Simulation summary

With r²SCAN, we obtain for Cu2SiP2 in Pmmm, #47 (at 5 GPa) a maximum distance from Cu to its first-shell neighbors of 2.589 Å and a volume strain ε_V of -4.611 %.
Calculations on intermetallic PtAgCuAl in Pmmm, #47 (at 9 GPa) with GGA-PBEsol yield a maximum distance from Cu to its first-shell neighbors of 2.775 Å and a volume strain ε_V of -4.633 %.
With GGA-PBEsol, we obtain for the copper manganese bismuth selenide CuMn2BiSe4 in Cm, #8 (uniaxial strain ε = +2% along [010]) a maximum distance from Cu to its first-shell neighbors of 2.431 Å and a mean transverse normal strain of -0.722 %.
With GGA-PBE, we obtain for intermetallic RuIrCu6Al8 in Cmmm, #65 (uniaxial strain ε = +1% along [100]) a maximum distance from Cu to its first-shell neighbors of 3.100 Å and a mean transverse normal strain of -0.407 %.
Calculations on intermetallic AuCu5Sn6 in C2/m, #12 (-3% (010) biaxial strain) with GGA-PBE yield a maximum distance from Cu to its first-shell neighbors of 2.811 Å and a strain perpendicular to the (010) plane of 3.357 %.
Calculations on intermetallic PtCu2 in C2/m, #12 (+1% (001) biaxial strain) with GGA-PBE yield a maximum distance from Cu to its first-shell neighbors of 2.760 Å and a strain perpendicular to the (001) plane of -0.915 %.
With GGA-PBE, we obtain for the silver copper sulfide AgCuS in Cmcm, #63 (+3% (001) biaxial strain) a maximum distance from Cu to its first-shell neighbors of 2.404 Å and a strain perpendicular to the (001) plane of -2.776 %.
With r²SCAN, we obtain for eta′-Cu6Sn5 (-1.5% (001) biaxial strain) a maximum distance from Cu to its first-shell neighbors of 2.862 Å and a strain perpendicular to the (001) plane of 1.364 %.
Calculations on Cu3AsS4 in Pmn21 with GGA-PBEsol yield a maximum distance from Cu to its first-shell neighbors of 2.279 Å.
Calculations on CuHgSBr in Pmma, #51 (+1% (100) biaxial strain) with GGA-PBE yield a maximum distance from Cu to its first-shell neighbors of 2.794 Å and a strain perpendicular to the (100) plane of -1.303 %.
With GGA-PBE, we obtain for intermetallic Ag2CuSn in Pmm2, #25 (+1% (001) biaxial strain) a maximum distance from Cu to its first-shell neighbors of 3.036 Å and a strain perpendicular to the (001) plane of -1.117 %.
With GGA-PBEsol, we obtain for the copper cadmium tin oxide Cu2CdSnO4 in C2/m, #12 (-2% (001) biaxial strain) (remark: doubtful) a maximum distance from Cu to its first-shell neighbors of 1.831 Å.
Calculations on intermetallic TiCu in Amm2, #38 with r²SCAN yield a maximum distance from Cu to its first-shell neighbors of 2.850 Å.
Calculations on the copper chromium titanium sulfide CuCrTiS4 in Imma, #74 with r²SCAN yield a maximum distance from Cu to its first-shell neighbors of 2.257 Å.
With r²SCAN, we obtain for IrCu2Al3 in Fmm2 (at 3 GPa) a maximum distance from Cu to its first-shell neighbors of 2.720 Å and a volume strain ε_V of -1.847 %.
With r²SCAN, we obtain for the sodium copper sulfide Na2Cu4S3 in C2/m, #12 (+1.2% (010) biaxial strain) a maximum distance from Cu to its first-shell neighbors of 2.784 Å and a strain perpendicular to the (010) plane of -0.700 %.
With r²SCAN, we obtain for Cu5NiSn2 in Amm2 (-3% biaxial strain in the (010) plane) a maximum distance from Cu to its first-shell neighbors of 3.073 Å and a strain perpendicular to the (010) plane of 4.516 %.
Calculations on CuAl5 in Pmmn (at 1.5 GPa) with r²SCAN yield a maximum distance from Cu to its first-shell neighbors of 2.821 Å and a volume strain ε_V of -1.466 %.
Calculations on intermetallic Ag3Cu3Sn2 in Pm, #6 (-2% (001) biaxial strain) with GGA-PBEsol yield a maximum distance from Cu to its first-shell neighbors of 3.050 Å and a strain perpendicular to the (001) plane of 3.010 %.
With GGA-PBEsol, we obtain for intermetallic Hf4AgCu in C2/m, #12 (uniaxial strain ε = -1% along [001]) a maximum distance from Cu to its first-shell neighbors of 3.166 Å and a mean transverse normal strain of 0.352 %.
Calculations on the copper aluminum fluoride CuAlF4 in Cmmm, #65 (at 0.5 GPa) with PBE+D3(BJ) yield a maximum distance from Cu to its first-shell neighbors of 2.172 Å and a volume strain ε_V of -1.229 %.
With GGA-PBE, we obtain for intermetallic Cu3Al5 in Pmm2, #25 (uniaxial strain ε = -2.25% along [001]) a maximum distance from Cu to its first-shell neighbors of 2.897 Å and a mean transverse normal strain of 0.983 %.
Calculations on intermetallic Cu5AuSn2 in Amm2, #38 (-0.5% (010) biaxial strain) with GGA-PBEsol yield a maximum distance from Cu to its first-shell neighbors of 3.160 Å.
Calculations on intermetallic Cu6ZnBi in Pmm2, #25 (-2% (010) biaxial strain) with r²SCAN yield a maximum distance from Cu to its first-shell neighbors of 3.427 Å and a strain perpendicular to the (010) plane of 4.279 %.
Calculations on YCuOS in Pmm2, #25 with GGA-PBEsol yield a maximum distance from Cu to its first-shell neighbors of 2.320 Å.
Calculations on intermetallic CoCu in C2/m, #12 (uniaxial strain ε = +0.8% along [100]) with GGA-PBE yield a maximum distance from Cu to its first-shell neighbors of 2.618 Å and a mean transverse normal strain of -0.307 %.
With GGA-PBE, we obtain for Cu2PbO2 in C2/c (-2.25% biaxial strain in the (001) plane) a maximum distance from Cu to its first-shell neighbors of 1.876 Å and a strain perpendicular to the (001) plane of 2.159 %.
With GGA-PBEsol, we obtain for the copper chromium oxide CuCrO2 in C2/m, #12 (-0.5% (001) biaxial strain) a maximum distance from Cu to its first-shell neighbors of 1.841 Å and a strain perpendicular to the (001) plane of 0.308 %.
With GGA-PBE, we obtain for intermetallic Ni3AgCu2Sn2 in Pmm2, #25 (+2.4% (001) biaxial strain) a maximum distance from Cu to its first-shell neighbors of 3.135 Å and a strain perpendicular to the (001) plane of -2.854 %.